{"compound": "SnMnRu2", "space_group": "Cmcm", "method": "DFT (r2SCAN)", "total magnetic moment per atom [μB per atom]": 0.00}
{"compound": "Sc5Se6S2", "space_group": "P4332", "method": "r2SCAN+rVV10", "total magnetic moment per atom [μB per atom]": 0.00}
{"compound": "Mg9HgAl4Se16", "space_group": "P-3m1", "method": "DFT (r2SCAN)", "total magnetic moment per atom [μB per atom]": 0.00}
{"compound": "SrBi2O4", "space_group": "I4/mmm", "method": "r2SCANh", "total magnetic moment per atom [μB per atom]": 0.00}
{"compound": "Mg3AgTe4", "space_group": "P-43m", "method": "DFT (r2SCAN)", "total magnetic moment per atom [μB per atom]": 0.00}
{"compound": "PdP2", "space_group": "C2/c", "method": "DFT (r2SCAN)", "total magnetic moment per atom [μB per atom]": 0.00}
{"compound": "ordered Ga0.8Al0.2N", "space_group": "Cmc21", "method": "r2SCAN+rVV10", "total magnetic moment per atom [μB per atom]": 0.00}
{"compound": "Be3Ge2SiAs6", "space_group": "Fdd2", "method": "DFT (r2SCAN)", "total magnetic moment per atom [μB per atom]": 0.00}
{"compound": "NbPd2", "space_group": "Immm", "method": "DFT (r2SCAN)", "total magnetic moment per atom [μB per atom]": 0.00}
{"compound": "CuHf32C28S8", "space_group": "P3m1", "method": "DFT (r2SCAN)", "total magnetic moment per atom [μB per atom]": 0.00}
{"compound": "TaAcO4", "space_group": "C2/c", "method": "r2SCAN+rVV10", "total magnetic moment per atom [μB per atom]": 0.00}
{"compound": "Al2Ca4Sb2Se3", "space_group": "C2/m", "method": "DFT (r2SCAN)", "total magnetic moment per atom [μB per atom]": 0.00}
{"compound": "MoW13Ta14O76Te", "space_group": "R3", "method": "r2SCAN+rVV10", "total magnetic moment per atom [μB per atom]": 0.00}
{"compound": "Mo8Sc3N16", "space_group": "P2/m", "method": "DFT (r2SCAN)", "total magnetic moment per atom [μB per atom]": 0.00}
{"compound": "MoBe3N4", "space_group": "Pmn21", "method": "r2SCANh", "total magnetic moment per atom [μB per atom]": 0.00}
{"compound": "Al2Ni8Si", "space_group": "I4/mmm", "method": "DFT (r2SCAN)", "total magnetic moment per atom [μB per atom]": 0.00}
{"compound": "BeSiAs2", "space_group": "P21", "method": "hybrid DFT (HSE06)", "total magnetic moment per atom [μB per atom]": 0.00}
{"compound": "Sn3HfS8", "space_group": "P63mc", "method": "HSE06+D3", "total magnetic moment per atom [μB per atom]": 0.00}
{"compound": "Fe2Si4O11", "space_group": "P-1", "method": "r2SCAN+U", "total magnetic moment per atom [μB per atom]": 0.00}
{"compound": "Y3BO6", "space_group": "Cmc21", "method": "DFT (r2SCAN)", "total magnetic moment per atom [μB per atom]": 0.00}
{"compound": "ordered Hg0.25Cd0.75ClF", "space_group": "P-3m1", "method": "HSE06+D3", "total magnetic moment per atom [μB per atom]": 0.00}
{"compound": "Ti3Cu4O8", "space_group": "R-3m", "method": "hybrid DFT (HSE06)", "total magnetic moment per atom [μB per atom]": 0.00}
{"compound": "Fe5Ca6Ge5O24", "space_group": "I41/a", "method": "r2SCAN+U", "remark": "the magnetic order is undecided", "total magnetic moment per atom [μB per atom]": 0.23}
{"compound": "Sb2O5", "space_group": "P42/mnm", "method": "hybrid DFT (HSE06)", "total magnetic moment per atom [μB per atom]": 0.00}
{"compound": "Ir4Sc5Si10", "space_group": "P4/mbm", "method": "DFT (r2SCAN)", "total magnetic moment per atom [μB per atom]": 0.00}
{"compound": "Sc5O2N3", "space_group": "Immm", "method": "DFT (r2SCAN)", "total magnetic moment per atom [μB per atom]": 0.00}
{"compound": "IrInRb2Te2S2", "space_group": "R-3m", "method": "r2SCAN+rVV10", "total magnetic moment per atom [μB per atom]": 0.00}
{"compound": "Mo2V2O11", "space_group": "Pmmn", "method": "r2SCAN+rVV10", "total magnetic moment per atom [μB per atom]": 0.00}
{"compound": "CoGaS3", "space_group": "P321", "method": "r2SCAN+rVV10", "total magnetic moment per atom [μB per atom]": 0.00}
{"compound": "Cs4AsO3", "space_group": "P-3m1", "method": "r2SCAN+rVV10", "remark": "the magnetic order is undecided", "total magnetic moment per atom [μB per atom]": 0.06}
{"compound": "Co4FeMn3", "space_group": "P4/mmm", "method": "DFT (r2SCAN)", "total magnetic moment per atom [μB per atom]": 2.14}
{"compound": "InHf2B3", "space_group": "P-3m1", "method": "DFT (r2SCAN)", "total magnetic moment per atom [μB per atom]": 0.00}